Computed values

Compound, Space group, System, Functional, Minimum F-Cu distance [angstrom], Displacement of F from the ideal lattice site [angstrom]
Cu, Fm-3m, "Zr-F pair (Zr on Cu's site and F on Cu's site), 108-site supercell, 4.24 Å apart, on lattice sites 3.57 Å apart, sharing no host neighbours", r2SCAN, 2.20, 0.64